HISS predicts that Sc6InN7 (Immm, No. 71) has a computed smallest direct gap of 2.120 eV and a hole mass (harmonic mean over directions) of 0.461 m_e. HSE06 predicts that MoCuAl4 (P4/mmm, No. 123) has a computed band gap of 0.0 eV.